Calculated properties

Formula	Case	Method	Remark	Isotropic ⁶⁹Ga hyperfine coupling [MHz]	Principal ⁶⁹Ga hyperfine value (smallest in size) [MHz]	Principal ⁶⁹Ga hyperfine value (middle in size) [MHz]	Principal ⁶⁹Ga hyperfine value (largest in size) [MHz]
low-density amorphous structure of InGaZnO4 at 5.53 grams per cubic centimetre	Ga atom (neighbours O at 1.82, 1.86 and 1.86 Å; H at 1.58 Å; nearest metal Zn at 3.13 Å; 1.58 Å from the defect) at an O vacancy holding one H (charge 0; as H on metal; the missing O was bonded to 1 In and 2 Ga; nearest metals Ga at 1.7 Å, In at 2.3 Å, Ga at 2.5 Å, Ga at 3.5 Å and Zn at 3.6 Å)	HSE06 on r2SCAN geometries	not checked against measurements; a learned potential made the glass; it may ionize in a larger cell; this method's Ga and In couplings were 30 to 70% too small in two measured radicals; the isotropic part lacks core polarization; this form is never the stable one in HSE06	112	105	106	126